First-principles data

Formula  Symmetry  Functional  Formation energy [eV per atom]
Hf2CH2  P-3m1, trigonal  r²SCAN  -0.9
calcium lanthanum hydride CaLaH5  R3m, rhombohedral  GGA-PBEsol  -0.6
CaNi3Zn2  P6/mmm  r²SCAN  -0.3
mercury peroxide  C2/m, monoclinic  optB86b-vdW  0.0
ZrTiSe2S4  Pm, monoclinic  r²SCAN+rVV10  -1.2
ScTaRu2  Fm-3m  GGA-PBEsol  -0.6
yttrium copper carbide Y3CuC4  Immm, orthorhombic  GGA-PBE  -0.2
palladium mercury phosphide Pd5HgP  P4/mmm, tetragonal  r²SCAN  -0.4